Calculated properties

| compound | symmetry | case | theory | remark | result |
|---|---|---|---|---|---|
| WC-type molybdenum monocarbide | - | neutral Mo-site vacancy, 36-atom supercell, Mo-rich conditions | GGA-PBE | - | formation energy 5.88 eV |
| trigonal MgHgZn2S4 (11-20) surface | P3m1 | 5.9 Å thick film | HSE06@PBE | - | CBM depth below vacuum 3.56 eV |
| rhombohedral Ge4TeSe3 | R3m | - | PBE0@PBE | - | computed bandgap energy 1.24 eV |
| orthorhombic H2CrO2 | Cmc2_1 | atomically thin sheet, 2 monolayers | vdW-DF-cx | not the ground state | CBM depth below vacuum 2.11 eV |
| NiZnSe2 | R-3m | (11-20) surface, 7.2 Å film | DFT-LDA | - | electron work function 4.99 eV |
| ullmannite-type PdSbS | - | Sb-site Sn, 1 of 8 replaced | r²SCAN | - | unit-cell parameter a 6.233 angstrom; ⟨d_NN⟩ (dopant site, 4-fold coordination) 2.629 angstrom; lattice volume change on a per-atom basis -0.403 % |
| rhombohedral GaAlO3 | R3c | neutral Al-site vacancy, 40-atom host supercell, chemical potentials taken from the elemental phases | GGA-PBEsol | - | formation energy 12.38 eV |
| Sb2Se3 | Pnma | sheet, 1 layer | PBE+D3(BJ) | - | cleavage energy 0.55 J m⁻² |
| monoclinic ScCu3In2O6 | C2/m | - | GGA-PBEsol | - | computed bandgap energy 1.10 eV |
| HfCoNiSi2 | I-4m2 | (100) surface, 3.7 Å film | DFT-LDA | doubtful: it includes the strain energy of another functional's geometry | surface formation energy 2.59 J m⁻² |
| Mg3ZnO4 | Pm-3m | neutral O vacancy (next to 6 Mg), 32-atom cell | DFT-LDA | - | computed max. energy gap near E_F 1.292 eV; computed HOMO-LUMO energy gap ΔE_HL 1.292 eV |
| InAlSb2 | P3m1 | neutral Al-on-In antisite, 36-atom cell, from the pure elements | GGA-PBEsol | - | formation energy -0.13 eV |
| MgCdZn2Se2S2 | Cm | - | DFT-LDA | - | electron band mass 0.13 m_0 |
| TaNbC | P3m1 | V substituting for Nb, 25% V | GGA-PBEsol | - | unit-cell parameter a 3.076 angstrom; length of lattice vector c 4.893 angstrom; ⟨d_NN⟩ (dopant site, 3-fold coordination) 2.076 angstrom; lattice volume change on a per-atom basis -2.578 % |
| AgAl3 | - | (11-20)-oriented slab, thickness ≈ 10 Å, Mg substituted for the outermost Ag | GGA-PBEsol | doubtful | N(E) within ~0.2 eV of E_F 0.480 states/eV per atom |
| rhombohedral PbHgTe2 | R3m | atomically thin sheet, 3 monolayers | HSE06@PBE | doubtful | CBM depth below vacuum 4.56 eV |